HSE06 hybrid DFT run on A15 Nb3Te finished: formation energy per atom = -0.32 eV per atom
r²SCAN+D4 run on triclinic C16H4Br4N4 [P-1], ε_biax = +1.2% in the (100) plane finished: theoretical band gap Eg = 1.67 eV
r2SCAN meta-GGA run on cubic Ag7Ge [Fm-3m] finished: V/N = 17.3 Å3/atom
HISS run on Pd4Pt4Si3Ge [I4mm] finished: V/N = 15.0 Å3/atom